Task: estimate the HSE06 on r2SCAN geometries result for silicon-doped GaAs (F-43m) with a dopant concentration of 6.9×10²⁰ atoms/cm³ (3.12% of the gallium replaced) (periodic neutral impurities, r2SCAN lattice of the undoped host, spin-orbit coupling neglected) (remark: not checked against measurements).
Answer: number of free electrons donated by each dopant atom 1 and calculated E_g (undoped host) 1.304 eV

Q: What does TASK on r2SCAN geometries give for InAs:Se (F-43m, [Se] = 1.1×10²¹ cm⁻³, 6.25% of the As sublattice) (periodically arranged neutral impurities, cell dimensions from r2SCAN+rVV10 for the undoped crystal, no spin-orbit interaction) (remark: not checked against measurements)?
A: The number of free electrons donated by each dopant atom is 1.

Task: estimate the r2SCAN result for InGaZnO4 (R3m) with Nb on 25% of the Zn sites (3.1×10²¹ cm⁻³) (crystal with Ga and Zn in separate layers, periodic array of neutral dopants, at the undoped r2SCAN lattice, no spin-orbit coupling) (remark: not checked against measurements; one dopant per cell can't show mixed charge states).
Answer: number of free electrons donated by each dopant atom 1

Task: estimate the LAK on r2SCAN geometries result for R3m-structured InGaZnO4 with 7.7×10²⁰ Ta atoms per cubic centimeter in place of 6.25% of its Ga atoms (layered Ga/Zn ordering, periodically repeated neutral impurities, r2SCAN lattice of the pure host crystal, spin-orbit coupling not included) (remark: not checked against measurements).
Answer: number of free electrons donated by each dopant atom 2

Q: What does r2SCAN give for In2O3:Nb (Ia-3, [Nb] = 9.5×10²⁰ cm⁻³, 3.12% of In sites) (r2SCAN cell dimensions of the dopant-free crystal, periodic neutral dopants on 6-coordinate sites with O ligands, local point group 2, spin-orbit effects excluded) (remark: not checked against measurements; another form is close in energy, and other methods may prefer it; one dopant per cell can't show mixed charge states)?
A: The number of free electrons donated by each dopant atom is 2.

Q: What does LAK on r2SCAN geometries give for the monoclinic β polymorph of Ga2O3 (C2/m) with Ga-site Ge doping (site fraction 8.33%, dopant density 3.2×10²¹/cm³) (periodic supercell, dopant charge state q = 0, site next to 4 O, undoped r2SCAN cell parameters, site point group m, SOC not included) (remark: not checked against measurements; another form is close in energy, and other methods may prefer it)?
A: The number of free electrons donated by each dopant atom is 1.

Q: What does r2SCAN give for sulfur-doped InAs (F-43m) with a dopant concentration of 5.6×10²⁰ atoms/cm³ (3.12% of the arsenic replaced) (periodically arranged neutral impurities, cell dimensions from r2SCAN+rVV10 for the undoped crystal, no spin-orbit interaction) (remark: not checked against measurements)?
A: The number of free electrons donated by each dopant atom is 1.

Q: What does TASK on r2SCAN geometries give for β-Ga2O3 (C2/m) with Si on 2.5% of the Ga sites (9.5×10²⁰ cm⁻³) (periodic array of neutral dopants, site beside 4 O, at the undoped r2SCAN lattice, no spin-orbit coupling) (remark: not checked against measurements)?
A: The number of free electrons donated by each dopant atom is 1.

Task: estimate the r2SCAN result for heavily iodine-doped ZnO (P63mc, 6.25% of the oxygen replaced, 2.6×10²¹ dopant atoms/cm³) (periodic neutral impurities, r2SCAN lattice of the undoped host, spin-orbit coupling neglected) (remark: not checked against measurements).
Answer: number of free electrons donated by each dopant atom 1

Task: estimate the r2SCAN result for ZnO (P63mc) with Ge on 1.39% of the Zn sites (5.9×10²⁰ cm⁻³) (periodic array of neutral dopants, at the undoped r2SCAN lattice, no spin-orbit coupling) (remark: not checked against measurements).
Answer: number of free electrons donated by each dopant atom 2

Q: What does TASK on r2SCAN geometries give for 4H-SiC (P63mc) with a substitutional N concentration of 3.0×10²¹/cm³ (6.25% of C lattice sites) (neutral dopants periodically arranged on quasi-cubic sites (4 Si neighbors, symmetry 3m), undoped lattice constants from r2SCAN, SOC omitted) (remark: not checked against measurements; another form is close in energy, and other methods may prefer it)?
A: The number of free electrons donated by each dopant atom is 1.

Q: What does TASK on r2SCAN geometries give for the P6₃mc phase of ZnO with 2.08% of its zinc atoms replaced by tantalum (8.8×10²⁰ cm⁻³) (neutral impurities periodically arranged on sites of 3m symmetry, undoped crystal's r2SCAN cell dimensions, no spin-orbit interaction) (remark: not checked against measurements; one dopant per cell can't show mixed charge states)?
A: The number of free electrons donated by each dopant atom is 1.

Task: estimate the HSE06 on r2SCAN geometries result for heavily lutetium-doped ZnO (P63mc, 2.78% of the zinc replaced, 1.2×10²¹ dopant atoms/cm³) (periodic neutral impurities, r2SCAN lattice of the undoped host, spin-orbit coupling neglected) (remark: not checked against measurements).
Answer: number of free electrons donated by each dopant atom 1 and calculated E_g (undoped host) 2.514 eV

Q: What does TASK on r2SCAN geometries give for SiGe:Bi (F-43m, [Bi] = 1.5×10²¹ cm⁻³, 6.25% of the Si sublattice) (ordered alloy, periodic dopants in charge state q = 0, undoped lattice parameters from r2SCAN, w/o SOC) (remark: not checked against measurements)?
A: The number of free electrons donated by each dopant atom is 1.

Q: What does TASK on r2SCAN geometries give for 4H-SiC (P63mc) with a substitutional N concentration of 1.3×10²¹/cm³ (2.78% of C lattice sites) (periodically repeated neutral dopants, h site coordinated by 4 Si, r2SCAN lattice constants of the pristine host, site symmetry 3m, no SOC) (remark: not checked against measurements; another form is close in energy, and other methods may prefer it)?
A: The number of free electrons donated by each dopant atom is 1.

Q: What does HSE06 on r2SCAN geometries give for tellurium-doped InP (F-43m) with a dopant concentration of 7.3×10²⁰ atoms/cm³ (3.7% of the phosphorus replaced) (periodically arranged neutral impurities, cell dimensions from r2SCAN+rVV10 for the undoped crystal, no spin-orbit interaction) (remark: not checked against measurements)?
A: The number of free electrons donated by each dopant atom is 1 and the calculated E_g (undoped host) is 1.401 eV.

Q: What does LAK on r2SCAN geometries give for antimony-doped SiGe (F-43m) with a dopant concentration of 8.7×10²⁰ atoms/cm³ (3.7% of the germanium replaced) (ordered alloy, periodic dopants in charge state q = 0, undoped lattice parameters from r2SCAN, w/o SOC) (remark: not checked against measurements)?
A: The number of free electrons donated by each dopant atom is 1.

Task: estimate the HSE06 on r2SCAN geometries result for InGaZnO4 (R3m) with Ti on 11.1% of the Ga sites (1.4×10²¹ cm⁻³) (crystal with Ga and Zn in separate layers, periodic array of neutral dopants, at the undoped r2SCAN lattice, no spin-orbit coupling) (remark: not checked against measurements; one dopant per cell can't show mixed charge states).
Answer: number of free electrons donated by each dopant atom 1

Q: What does TASK on r2SCAN geometries give for antimony-doped SiGe (F-43m) with a dopant concentration of 7.3×10²⁰ atoms/cm³ (3.12% of the germanium replaced) (ordered alloy, periodic dopants in charge state q = 0, undoped lattice parameters from r2SCAN, w/o SOC) (remark: not checked against measurements)?
A: The number of free electrons donated by each dopant atom is 1.

Task: estimate the TASK on r2SCAN geometries result for R3m InGaZnO4 with 11.1% of the Ga atoms replaced by Nb (1.4×10²¹ cm⁻³) (Ga/Zn layer-ordered crystal, periodic neutral dopants on C_s sites, pristine r2SCAN cell, no SOC) (remark: not checked against measurements; another form is close in energy, and other methods may prefer it; one dopant per cell can't show mixed charge states).
Answer: number of free electrons donated by each dopant atom 1

Task: estimate the TASK on r2SCAN geometries result for heavily selenium-doped GaN (P63mc, 2.78% of the nitrogen replaced, 1.2×10²¹ dopant atoms/cm³) (periodic neutral impurities, r2SCAN lattice of the undoped host, spin-orbit coupling neglected) (remark: not checked against measurements).
Answer: number of free electrons donated by each dopant atom 1

Task: estimate the HSE06 on r2SCAN geometries result for 4H-SiC (P63mc) with Sb on 2.08% of the Si sites (1.0×10²¹ cm⁻³) (periodic array of neutral dopants, site beside 4 C (hexagonal), at the undoped r2SCAN lattice, site symmetry 3m, no spin-orbit coupling) (remark: not checked against measurements; another form is close in energy, and other methods may prefer it).
Answer: number of free electrons donated by each dopant atom 1

Q: What does TASK on r2SCAN geometries give for 4H-SiC (P63mc) with a substitutional As concentration of 1.0×10²¹/cm³ (2.08% of C lattice sites) (periodically repeated neutral dopants, h site coordinated by 4 Si, r2SCAN lattice constants of the pristine host, site symmetry 3m, no SOC) (remark: not checked against measurements; another form is close in energy, and other methods may prefer it)?
A: The number of free electrons donated by each dopant atom is 1.

Task: estimate the r2SCAN result for antimony-doped SiGe (F-43m) with a dopant concentration of 8.7×10²⁰ atoms/cm³ (3.7% of the silicon replaced) (ordered alloy, periodic dopants in charge state q = 0, undoped lattice parameters from r2SCAN, w/o SOC) (remark: not checked against measurements).
Answer: number of free electrons donated by each dopant atom 1

Q: What does r2SCAN give for GaAs (F-43m) with Sn on 3.12% of the Ga sites (6.9×10²⁰ cm⁻³) (periodic array of neutral dopants, at the undoped r2SCAN lattice, no spin-orbit coupling) (remark: not checked against measurements)?
A: The number of free electrons donated by each dopant atom is 1.

Q: What does r2SCAN on r2SCAN+rVV10 geometries give for hexagonal 2H-MoSe2 (P63/mmc) with Mo sites 2% occupied by Re (3.2×10²⁰ dopants/cm³) (neutral dopants periodically arranged in the layered bulk, cell fixed to the undoped r2SCAN+rVV10 one, spin-orbit interaction omitted) (remark: not checked against measurements; one dopant per cell can't show mixed charge states)?
A: The number of free electrons donated by each dopant atom is 1.

Task: estimate the HSE06 on r2SCAN geometries result for Si3Ge (P-4m2) doped with bismuth to 7.5×10²⁰ cm⁻³ (2.08% of the silicon sites) (ordered alloy, periodic array of neutral dopants, site beside 2 Si and 2 Ge, at the undoped r2SCAN lattice, site symmetry mm2, no spin-orbit coupling) (remark: not checked against measurements; another form is close in energy, and other methods may prefer it).
Answer: number of free electrons donated by each dopant atom 1

Task: estimate the r2SCAN result for InAs (F-43m) with Si on 3.7% of the In sites (6.6×10²⁰ cm⁻³) (periodic array of neutral dopants, at the undoped r2SCAN+rVV10 lattice, no spin-orbit coupling) (remark: not checked against measurements).
Answer: number of free electrons donated by each dopant atom 1

Q: What does TASK on r2SCAN geometries give for silicon (space group Fd-3m) substitutionally doped with arsenic to 9.2×10²⁰ atoms/cm³ (1.85 atomic percent) (periodic neutral impurities, r2SCAN lattice of the undoped host, spin-orbit coupling neglected) (remark: not checked against measurements)?
A: The number of free electrons donated by each dopant atom is 1.

Task: estimate the r2SCAN result for In2O3:H (Ia-3, [H] = 9.5×10²⁰ cm⁻³, 2.08% of O sites) (periodic neutral impurities, r2SCAN lattice of the undoped host, spin-orbit coupling neglected) (remark: not checked against measurements).
Answer: number of free electrons donated by each dopant atom 1

Task: estimate the r2SCAN result for germanium (space group Fd-3m) substitutionally doped with phosphorus to 2.0×10²⁰ atoms/cm³ (0.463 atomic percent) (neutral dopants arranged periodically, fixed undoped r2SCAN cell, without spin-orbit interaction, E_c evaluated at L) (remark: not checked against measurements).
Answer: number of free electrons donated by each dopant atom 1

Q: What does HSE06 on r2SCAN geometries give for the monoclinic β polymorph of Ga2O3 (C2/m) with O-site Cl doping (site fraction 5.56%, dopant density 3.2×10²¹/cm³) (periodic array of neutral dopants, site beside 3 Ga (1 of them tetrahedral), at the undoped r2SCAN lattice, no spin-orbit coupling) (remark: not checked against measurements)?
A: The number of free electrons donated by each dopant atom is 1 and the calculated E_g (undoped host) is 4.151 eV.